monoclinic ZrO2 [P2_1/c], defect pair of an Al dopant on a Zr site and a Hf dopant on a Zr site, charge 0, spin 1/2, about C1 symmetry, nucleus: O with 3 Zr at 2.03 to 2.18 Å, 2.97 Å from the atom with the most spin
functional: HSE06 hybrid DFT
remark: a lower, rearranged state exists
p-projected spin magnetization within the atom's PAW sphere: 0.018 electrons